Computed values

Fr₂Zn₂Te₃ in C2/m, (010)-oriented surface, film 8.9 angstroms in thickness by r2SCAN+D3(BJ) (remark: doubtful: the cells may differ in a second way, such as a distortion that only some of them made, so their differences needn't come from the stated change) => E_surf 0.21 J/m^2
Pd₄Ni in I4/mmm, (001)-oriented surface, film 9.3 angstroms in thickness by DFT-r2SCAN => E_surf 1.69 J/m^2
Co4PdNi in Amm2, (110) surface, 4.3 Å film by DFT-PBEsol => E_surf 2.58 J/m^2
La2BiTe in I41/amd, (001) surface, 9.7 Å film by PET-MAD-S 1.6 (machine-learned potential) => E_surf 0.50 J/m^2
Rh₂Pd in I4/mmm, (100)-oriented surface, film 5.4 angstroms in thickness by r2SCAN+SOC => E_surf 2.35 J/m^2
ordered In₀.₇₅Ga₀.₂₅N in R3̄m, (112̄0)-oriented surface, film 8.0 angstroms in thickness by DFT-PBEsol => E_surf 1.63 J/m^2
CdS (cadmium sulfide) in P4₂/mnm, (001)-oriented surface, film 10.4 angstroms in thickness by BEEF-vdW (remark: doubtful: it includes the strain energy of another functional's geometry) => E_surf 0.45 J/m^2
Y₂NiAs₂ in P6₃/mmc, (112̄0)-oriented surface, film 4.0 angstroms in thickness by DFT-r2SCAN => E_surf 1.29 J/m^2
In₂Al₂NP₃ in P3m1, (112̄0)-oriented surface, film 5.8 angstroms in thickness by CHGNet 0.3.0 (machine-learned potential) => E_surf 0.41 J/m^2
Pd₂Te₃ in R3̄m, (112̄0)-oriented surface, film 8.1 angstroms in thickness by DFT-HSE06 (remark: doubtful: it includes the strain energy of another functional's geometry) => E_surf 0.53 J/m^2
ZrOsAs in P6̄2m, (101̄0)-oriented surface, film 22.7 angstroms in thickness by DFT-PBEsol => E_surf 2.31 J/m^2
YPd₄Sb₂ in P4₂/mnm, (001)-oriented surface, film 4.3 angstroms in thickness by DFT-PBEsol => E_surf 1.22 J/m^2
VPd3 in Pm-3m, (111) surface, 4.4 Å film by MEAM (force field) => E_surf 1.83 J/m^2
Hf₂PdSi₂ in C2/m, (100)-oriented surface, film 13.4 angstroms in thickness by rev-vdW-DF2 (remark: doubtful: it includes the strain energy of another functional's geometry) => E_surf 2.32 J/m^2
Mo2C in Pnnm, (010) surface, 10.4 Å film by DFT-r2SCAN => E_surf 3.11 J/m^2
Al₂O₃ (alumina) in P2₁/c, (010)-oriented surface, film 6.0 angstroms in thickness by mBEEF (remark: doubtful: it includes the strain energy of another functional's geometry) => E_surf 1.02 J/m^2; vs experiment: Al2O3 (phase not stated): mean surface energy 0.905 J/m² (face)
AcTlSe₂ in R3̄m, (101̄0)-oriented surface, film 13.0 angstroms in thickness by DFT-r2SCAN => E_surf 0.60 J/m^2
Sc₆WSb₂ in P6̄2m, (101̄0)-oriented surface, film 19.6 angstroms in thickness by DFT-PBEsol => E_surf 1.12 J/m^2
Hf₂S (dihafnium sulfide) in P6₃/mmc, (101̄1)-oriented surface, film 8.4 angstroms in thickness by DFT-PBEsol => E_surf 2.04 J/m^2
Ba5Se4Te in Immm, (100) surface, 9.4 Å film by DFT-r2SCAN => E_surf 0.63 J/m^2
RhCo₄ in R3̄m, (0001)-oriented surface, film 10.1 angstroms in thickness by DFT-PBEsol => E_surf 2.42 J/m^2
BaMnRhP₂ in I4̄m2, (100)-oriented surface, film 5.9 angstroms in thickness by DFT-HSE06 (remark: doubtful: it includes the strain energy of another functional's geometry) => E_surf 0.47 J/m^2
ScCoBN in P4/nmm, (100) surface, 8.2 Å film by DFT (LDA) (remark: doubtful: it includes the strain energy of another functional's geometry) => E_surf 2.80 J/m^2
KSmF₄ in Pnma, (001)-oriented surface, film 7.7 angstroms in thickness by SevenNet-l3i5+D3(BJ) (machine-learned potential) => E_surf 0.59 J/m^2